Calculated properties

Crystal & System & Theory & Remark & Bader atomic charge q(W) in the electronic ground state [e] & Bader charge on W in the core-hole state, including the charge of the hole [e] \\
\hline
bare W(110) slab & surface W atom (bonded to 10 W, and to C of the adsorbate; level with the adsorbate-free surface's top heavy atom) beside reacted COS (split into CO (on W) and S (on W)), adsorbed at an areal density of 0.88/nm² & r²SCAN on r²SCAN+rVV10 geometries & other products may be lower & 0.34 & -0.25 \\